First-principles data

[r²SCAN ΔSCF] low-density amorphous InGaZnO4 (4.75 g/cm³), In atom (neighbours O at 2.05, 2.10 and 2.18 Å; H at 1.70 Å; nearest metal Zn at 2.99 Å; 1.7 Å from the defect) at an O vacancy holding two H (charge 0; as two H on metals; the missing O was bonded to 2 In and 1 Ga; nearest metals Ga at 1.9 Å, In at 2.3 Å, In at 2.3 Å, In at 3.5 Å and Zn at 4.0 Å) (remark: not checked against measurements; a learned potential made the glass): In 3d chemical shift in binding energy, referenced to the average of all In sites in the defect-free film = 0.03 eV